First-principles data

Ba2GaNbO6 (P4/mmm), -0.8% uniaxial strain along [100]
functional: DFT (PBEsol)
remark: doubtful
electron effective mass: 0.41 m_e

NiAs-type MgTe (P63/mmc), +1% uniaxial strain along [11-20]
functional: r2SCAN meta-GGA
electron effective mass: 0.29 m_e

rhombohedral C₄Cl₃CoO₄Si (R3, No. 146)
functional: r2SCAN+D3(BJ)
electron effective mass: 6.69 m_e

Ba4Ge3O10 (I4/mmm)
functional: SOGGA11
electron effective mass: 0.35 m_e

cubic neon (Fm-3m, No. 225)
functional: r2SCAN+D3(BJ)
electron effective mass: 0.76 m_e
measured: Ne (solid, Fm-3m): electron mass = 0.5 m_e (from Wannier series of Xe impurity, impurity exciton spectra)

ScHI2 (R3m)
functional: rVV10
electron effective mass: 1.05 m_e

Ga5Al3Se5S3 (P3m1)
functional: DFT-LDA
electron effective mass: 0.52 m_e

orthorhombic Al₂PAs (Pmn2₁, No. 31), [010] axis strained by +2.4%, remaining dimensions unchanged
functional: mBJ
electron effective mass: 0.35 m_e

cubic BaSiCl₆ (Fm-3m, No. 225)
functional: DFT (PBEsol)
electron effective mass: 0.56 m_e

monoclinic C₂H₁₀N₂OSe₃W (P2₁/c, No. 14)
functional: r2SCAN+D3(BJ)
electron effective mass: 2.58 m_e

tetragonal Cs₂Ca₂AsSb (P4mm, No. 99)
functional: SCAN+rVV10
electron effective mass: 0.50 m_e

tetragonal KCuBi₂O₂Se₂ (P-4m2, No. 115), lattice parameters set to AgCuBi₂O₂Se₂ values
functional: DFT (PBEsol)
electron effective mass: 0.20 m_e

monoclinic Ag₅Se₂Cl (C2/m, No. 12), +2.4% equibiaxial strain in (001)
functional: HSE06 hybrid DFT
electron effective mass: 0.22 m_e

monoclinic BaLaNiSbO₆ (Cm, No. 8)
functional: DFT (PBEsol)
remark: doubtful
electron effective mass: 1.72 m_e

monoclinic C₁₂H₈AgN₅O₃ (C2, No. 5), at a pressure of 1 GPa
functional: HISS
electron effective mass: 1.89 m_e

tetragonal KBe₄As₃ (P4/mmm, No. 123)
functional: PBEsol+SOC
remark: doubtful: the gap is so narrow that the bands may be inverted
electron effective mass: 0.40 m_e

triclinic In₅AlAs₂P₄ (P1, No. 1)
functional: HSE06 hybrid DFT
electron effective mass: 0.09 m_e

trigonal WMoAs₂Br₂ (P3m1, No. 156), +2% biaxial strain in (0001), no Poisson relaxation
functional: rev-vdW-DF2
electron effective mass: 0.54 m_e

MgSnP2O8 (C2/m), -0.5% biaxial strain in the (010) plane
functional: DFT (PBEsol)
electron effective mass: 0.55 m_e

monoclinic CH₇N₇O₄ (Pc, No. 7), -2% equibiaxial strain in (001)
functional: HISS
remark: doubtful
electron effective mass: 5.35 m_e

Cu2AlBS4 (P1)
functional: r2SCAN meta-GGA
remark: doubtful
electron effective mass: 0.71 m_e

NaHSe (P21/m), +2.25% shear strain between [001] and [010]
functional: HSE06 hybrid DFT
electron effective mass: 0.28 m_e

hexagonal tungsten ditelluride (P-6m2, No. 187), -0.5% equibiaxial strain in (0001)
functional: TASK
electron effective mass: 0.45 m_e

orthorhombic SnZrO₃ (Amm2, No. 38), +1% equibiaxial strain in (010)
functional: HSE06 hybrid DFT
electron effective mass: 0.37 m_e